Task: estimate the PBEsol on HSE06 geometries result for a nearest-neighbor Sb(Si)–Zn(Si) pair in Si-I (charge 0, spin 1/2, about Cs symmetry, nucleus: Si with 3 Si at 2.33 to 2.36 Å and 1 Zn at 2.40 Å, with the most spin, mean of 2 alike) (remark: probably depends on the cell's size).
Answer: net spin within the atom's Voronoi cell 0.104 electrons

Q: What does PBEsol on HSE06 geometries give for a nearest-neighbor Ti(Si)–Va(Si) pair in 4H-SiC (4H polytype, charge -2, spin 1, on the hexagonal site of Si and the quasi-cubic site of Si, about Cs symmetry, nucleus: Si with 4 C at 1.83 to 1.91 Å, 1.83 Å from the atom with the most spin, mean of 2 alike, the 2nd highest in isotropic coupling's size of 3 such)?
A: The net spin within the atom's Voronoi cell is 0.013 electrons.